Calculated properties

PBEsol predicts that rutile TiO2 with 1 Y for Ti and 1 F for O in 8 formula units (lowest arrangement found, stress-free, space group Cm, the ideal rutile cell's axes a ≤ b, single domain at 0 K and fixed strain) (remark: the same calculation in r2SCAN+rVV10 missed its lab check; undoped rutile TiO2 comes out much too soft) has an average static permittivity ⟨εs⟩ of 61.1, a static dielectric constant along a of 61.0, a static dielectric tensor component εbb of 61.0 and a static permittivity parallel to the c axis of 61.2.

r²SCAN gives P42/nmc Al:ZrO2 (12.5% Al on the cation sublattice, 3.12% compensating V_O on the O sublattice, dopants filling adjacent (010) cation planes in sequence, indexed in the polar-phase cell) (Zr28Al4O62 periodic cell, no epitaxial constraint, relaxed lattice) (remark: the same calculation in r2SCAN+rVV10 missed its lab check) a tr(ε^S)/3 (static, relative) of 37.5, a smallest principal static relative permittivity, strain-clamped of 23.1, an intermediate principal component of the static permittivity tensor (clamped) of 40.5 and a highest principal static relative permittivity at constant strain of 49.0.

PBEsol gives TiO2 in the rutile structure ((101) film at +0.5% biaxial strain, space group P1, the ideal rutile cell's axes, single domain at 0 K and fixed strain) (remark: the same calculation in r2SCAN+rVV10 missed its lab check; its symmetry isn't settled; undoped rutile TiO2 comes out much too soft) an average static permittivity ⟨εs⟩ of 418, a static k value in the film thickness direction of 550, a static dielectric constant along a of 239, a static dielectric tensor component εbb of 243 and a static permittivity parallel to the c axis of 770.

PBEsol gives tetragonal (P42/nmc) ZrO2 with Ti on 6.25% of the cation sites (clamped to the polar phase's (001) plane at -3% biaxial strain, in its own lowest orientation, one quasi-random Zr30Ti2O64 cell) (remark: the same calculation in r2SCAN+rVV10 missed its lab check) a tr(ε^S)/3 (static, relative) of 43.7, a static ε33^S/ε0 (axis 3 along both the film normal and the fourfold axis) of 19.8, a smallest principal static relative permittivity, strain-clamped of 19.7, an intermediate principal component of the static permittivity tensor (clamped) of 50.6 and a highest principal static relative permittivity at constant strain of 60.9.

LDA predicts that vacancy-compensated Gd-doped Hf0.5Zr0.5O2 (monoclinic, P21/c) with 12.5% Gd on cation sites and 3.12% vacancies on O sites (in-plane cell vectors of the polar phase's (001) plane scaled by 0% biaxial strain, own orientation of lowest energy, one special quasi-random Hf14Zr14Gd4O62 cell) (remark: not checked against measurements) has a tr(ε^S)/3 (static, relative) of 18.1, a static relative permittivity perpendicular to the film plane, strain held fixed, long axis along the normal and twofold axis lying in the plane of 15.7, a direction-averaged optical permittivity of 5.03, a smallest principal static relative permittivity, strain-clamped of 15.5, an intermediate principal component of the static permittivity tensor (clamped) of 18.9 and a highest principal static relative permittivity at constant strain of 19.8.

r²SCAN gives La,Al-codoped polar orthorhombic (Pca2_1) ZrO2 with La on 6.25% and Al on 6.25% of the cation sites and compensating vacancies on 3.12% of the O sites (unstressed, disorder represented by a single Zr28La2Al2O62 quasirandom cell) (remark: the polar phase is strongly distorted; linear only in small fields) a tr(ε^S)/3 (static, relative) of 35.1, a κ along the long axis a (static, fixed strain) of 22.4, a κ along b (static, fixed strain) of 32.2 and a static dielectric constant along the polar c axis at fixed strain of 50.8.

LDA gives silicon-doped HfO2, monoclinic P21/c polymorph, 9.38% cation-site doping (unstressed, disorder represented by a single Hf29Si3O64 quasirandom cell) a tr(ε^S)/3 (static, relative) of 17.9, a smallest principal static relative permittivity, strain-clamped of 15.5, an intermediate principal component of the static permittivity tensor (clamped) of 18.0 and a highest principal static relative permittivity at constant strain of 20.1.

r²SCAN predicts that vacancy-compensated Y-doped HfO2 (monoclinic, P21/c) with 6.25% Y on cation sites and 1.56% vacancies on O sites (in-plane cell vectors of the polar phase's (001) plane scaled by 0% biaxial strain, own orientation of lowest energy, one special quasi-random Hf30Y2O63 cell) (remark: not checked against measurements) has a tr(ε^S)/3 (static, relative) of 17.5, a static relative permittivity perpendicular to the film plane, strain held fixed, long axis along the normal and twofold axis lying in the plane of 15.1, a direction-averaged optical permittivity of 4.51, a smallest principal static relative permittivity, strain-clamped of 14.7, an intermediate principal component of the static permittivity tensor (clamped) of 18.9 and a highest principal static relative permittivity at constant strain of 19.1.

r²SCAN+rVV10 predicts that Hf0.5Zr0.5O2 in the monoclinic P21/c phase, Y substituting on 3.12% of cation sites and H on 1.56% of anion sites (unstressed, disorder represented by a single Zr16Hf15YO63H quasirandom cell) has a tr(ε^S)/3 (static, relative) of 18.3, a smallest principal static relative permittivity, strain-clamped of 15.1, an intermediate principal component of the static permittivity tensor (clamped) of 19.1 and a highest principal static relative permittivity at constant strain of 20.6.

r²SCAN predicts that vacancy-compensated Sr-doped ZrO2 (monoclinic, P21/c) with 6.25% Sr on cation sites and 3.12% vacancies on O sites (in-plane cell vectors of the polar phase's (111) plane scaled by +2% biaxial strain, own orientation of lowest energy, one special quasi-random Zr30Sr2O62 cell) (remark: not checked against measurements) has a tr(ε^S)/3 (static, relative) of 21.5, a clamped out-of-plane static dielectric constant, long axis tilted ~55° and 2-fold axis ~55° from the film normal, the normal lying within the obtuse angle of 21.9, a direction-averaged optical permittivity of 4.85, a smallest principal static relative permittivity, strain-clamped of 18.3, an intermediate principal component of the static permittivity tensor (clamped) of 22.4 and a highest principal static relative permittivity at constant strain of 24.0.

PBEsol gives polar o-HfO2 with 6.25% of the cations replaced by Ce ((001)-oriented film at +1% biaxial strain, single Hf30Ce2O64 special quasirandom structure) (remark: not checked against measurements) a tr(ε^S)/3 (static, relative) of 24.7, a low-frequency dielectric constant along the growth direction at constant strain of 24.7, a direction-averaged optical permittivity of 5.32, a κ along the long axis a (static, fixed strain) of 21.8, a κ along b (static, fixed strain) of 27.6 and a static dielectric constant along the polar c axis at fixed strain of 24.7.

r²SCAN+rVV10 predicts that Hf0.5Zr0.5O2 (polar orthorhombic Pca2₁) doped with Al on 6.25% of the cation sublattice and charge-balanced by vacancies on 1.56% of O sites ((001)-oriented film at -1% biaxial strain, single Hf15Zr15Al2O63 special quasirandom structure) (remark: not checked against measurements) has a tr(ε^S)/3 (static, relative) of 24.5, a low-frequency dielectric constant along the growth direction at constant strain of 29.4, a direction-averaged optical permittivity of 4.80, a κ along the long axis a (static, fixed strain) of 20.0, a κ along b (static, fixed strain) of 24.0 and a static dielectric constant along the polar c axis at fixed strain of 29.4.